Simulation summary

r²SCAN-D4/SMD//B3LYP-D4 gives the aqueous cleavage of the Ge-Ge bond of Ge(GeH3)(OH)2-GeH3 (a cluster model of germanium) by water (helped by F⁻) (microsolvated by 3 additional H2O, c(etchant) = 1 mol/L, direct path without an adduct) (remark: this method missed its lab check; the change with temperature is unreliable; ωB97M-V's barriers for Ge and SiGe are far above those from measured etch rates) a log10 of the pseudo-first-order Eyring rate constant per bond in s⁻¹ at 80 °C and 1 mol/L etchant of -4.7.

a collision-limit estimate on PBE0-D3(BJ) gives the gas-phase reaction TeH(NHtBu) → TeH + NHtBu (remark: not checked against measurements; spin-orbit coupling is treated only roughly) a log₁₀ of the upper-bound high-pressure-limit rate coefficient in s⁻¹ at 200 °C of -2.7, a log₁₀ of the upper-bound high-pressure-limit rate coefficient in s⁻¹ at 300 °C of 0.9 and a log₁₀ of the upper-bound high-pressure-limit rate coefficient in s⁻¹ at 400 °C of 3.4.

r²SCAN+rVV10 gives polar Pca2₁ ZrO2 containing Mg on 3.12% of cation sites together with compensating O-site vacancies on 1.56% of O sites (in-plane lattice fixed to the polar phase's (001) plane at +1% biaxial strain, most stable orientation of this phase, one Zr31MgO63 special quasirandom structure) an ECN(Mg) of 5.3, an average bond length of Mg of 2.103 Å, an ECN(Zr) of 6.6, an average bond length of Zr of 2.146 Å, an ECN(O) of 3.4 and an average bond length of O of 2.144 Å.

ωB97M-V//ωB97X-D3(BJ) gives the gas-phase dissociative ionization e⁻ + GaMe2(iPr) → GaMe(iPr) + CH3⁺ + 2 e⁻ (remark: not checked against measurements) a thermochemical onset at 0 K of 12.95 eV.

DD-r²SCAN predicts that the Si–H complex (Si_N–H_i) in β-silicon nitride (most stable geometry for each charge state) (remark: the pair may not be bound; not checked against measurements) has a P_min (q = -2, EF at VBM), lowest principal value of the elastic dipole tensor Pij (P > 0 for expansion) of 0.0 eV, an intermediate principal value of the force dipole tensor (elastic dipole, positive for dilation of the crystal) in the -2 charge state, EF at the valence band top of 30.7 eV and a largest eigenvalue of the defect force-dipole tensor at charge -2, with the Fermi level at the valence band edge (positive when the defect expands the lattice) of 32.7 eV.

r²SCAN+rVV10 with HSE06 band edges predicts that Sn substituting for Se (Sn_Se) in 2H-molybdenum diselenide (atoms exchanged with reservoirs of the pure elements) (remark: not checked against measurements) has a formation energy for EF in the middle of the band gap of 2.85 eV and a thermodynamically stable charge state at EF = E_VBM + Eg/2 of -1 e.

r²SCAN+rVV10 predicts that the reaction Ti(NMe2)4 → Ti(NMe2)3* + NMe2* (Ti(NMe2)4 = tetrakis(dimethylamido)titanium) at a full inhibitor layer of bis(dimethylamino)dimethylsilane (bound by SiMe2(NMe2)2 → SiC6H17N2* + ½ H2; 1.9 per nm²), less one molecule per cell, on bare Ru(0001) slab (1.57 nm² surface unit cell) (remark: the inhibitors move aside, over an unknown barrier) has a reacting Ti-N distance at the transition state of 2.49 Å, a reacting Ti-Ru distance at the transition state of 2.57 Å and a reacting N-Ru distance at the transition state of 2.20 Å.

r²SCAN+rVV10 predicts that B-doped rocksalt AlN with 16.7% of the cation sites substituted (stress-free, Al40B8N48 SQS supercell, one configuration) has an ECN(Al) of 5.6, an average bond length of Al of 2.008 Å, an ECN(B) of 2.9, an average bond length of B of 1.488 Å, an ECN(N) of 3.7 and an average bond length of N of 1.786 Å.